1. platinum monogermanide (#198): LAK calculated energy band gap 0.00 eV [lab value: PtGe (phase not stated): band gap 0 eV (a metal, no gap)]
2. magnesium lead oxide MgPb₃O₄ (#107), +2.25% biaxial (001) strain at constant perpendicular cell length: HSEsol calculated energy band gap 3.07 eV
3. GePS₃ (#7), at the lattice parameters of SnPS₃: rVV10 calculated energy band gap 2.17 eV
4. cadmium gallium antimonide CdGa₂Sb₂ (#65): r²SCAN+rVV10 calculated energy band gap 0.00 eV
5. strontium aluminum hafnium oxide SrAl₂HfO₆ (#121): HSE06 calculated energy band gap 4.85 eV
6. 2H-silicon carbide, ε_[0001] = -1%, uniaxial: PBEsol calculated energy band gap 2.19 eV [lab value: unstrained SiC (2H, P63mc): band gap 3.2 eV]
7. zirconium diselenide (#137): HSE06@PBE calculated energy band gap 1.16 eV [lab value: ZrSe2 (P-3m1): band gap 1.2 eV]
8. SnO2 (P6222): r²SCAN calculated energy band gap 2.59 eV [lab value: SnO2 (rutile, P42/mnm): band gap 3.7 eV (0 K)]
9. cubic strontium stannate, ε_[001] = +2%, uniaxial: HSE06@PBE calculated energy band gap 2.53 eV [lab value: unstrained SrSnO3 (perovskite, Pnma): optical gap 4.06 eV]
10. Al4Te2SeS (P3m1), +3% biaxial strain in the (0001) plane: PBE+D3(BJ) calculated energy band gap 0.76 eV
11. BaSr2PAs (P4mm): HSE06 calculated energy band gap 1.80 eV
12. palladium selenide Pd₄Se (#114): AM05 calculated energy band gap 0.00 eV [lab value: band gap 0 eV (a metal, no gap)]
13. CsSnBrI₂ perovskite (#123): rev-vdW-DF2 calculated energy band gap 0.49 eV [lab value: CsSnBrI2 (phase not stated): optical gap 1.37 eV (Tauc plot)]
14. lead tin germanide PbSnGe₂ (#115): optB86b-vdW calculated energy band gap 0.00 eV
15. yttrium gallium aluminum nitride YGa₂AlN₄ (#119): PBEsol calculated energy band gap 0.47 eV
16. ordered Sn₀.₅Ge₀.₅Si₂N₄ (#6): GFN1-xTB (tight binding) calculated energy band gap 1.56 eV
17. δ-WN (P-6m2): LDA calculated energy band gap 0.00 eV
18. GeSi₂O₆ (#21), +3% biaxial (010) strain at constant perpendicular cell length: HSE06@PBE calculated energy band gap 6.12 eV
19. WTaS₂Se₂ (#187), +3.38% shear deformation between [112̄0] and [0001]: MS2 calculated energy band gap 0.00 eV
20. gallium aluminum arsenide Ga₂AlAs₃ (#156), under biaxial strain of -1.6% in the (101̄0) plane: HSE06 calculated energy band gap 1.41 eV
21. strontium magnesium arsenide SrMg₂As₂ (#164): PBE calculated energy band gap 1.34 eV
22. ordered In₀.₂₅Ga₀.₂₅Al₀.₅Sb (#25), 3 GPa: PBEsol calculated energy band gap 0.52 eV
23. YAgSTe (#25), under biaxial strain of +1% in the (001) plane: LDA (remark: doubtful: the gap is so narrow that the bands may be crossed or inverted) calculated energy band gap 0.08 eV
24. Sn2Si3Ge5 (I-4m2), +2.4% biaxial strain in the (001) plane: HSE06 calculated energy band gap 0.47 eV
25. HfNBr, sheet, +3% biaxial strain in its plane: PBEsol calculated energy band gap 1.75 eV
26. InAl5P6 (P3m1): PBE0 calculated energy band gap 2.45 eV
27. manganese telluride Mn₂Te₃ (#148): HSE06 calculated energy band gap 0.00 eV
28. RuCu₃ intermetallic (#187): r²SCAN calculated energy band gap 0.00 eV
29. InGaSe2 (P3m1), -3% uniaxial strain along [11-20]: PBEsol+D3(BJ) calculated energy band gap 0.51 eV
30. SiGe (R-3m), +0.5% uniaxial strain along [0001]: r²SCAN calculated energy band gap 0.61 eV [lab value: Si0.5Ge0.5 (alloy, amorphous): optical gap 1.45 eV (film, hydrogenated a-Si,Ge:H, about 50 at.% Ge, glow discharge, Tauc plot)]
31. TiTaSiGe (#8), +5.4% shear deformation between [001] and [010]: revPBE calculated energy band gap 0.00 eV
32. cadmium tin oxide CdSnO₂ (#99): LDA calculated energy band gap 0.40 eV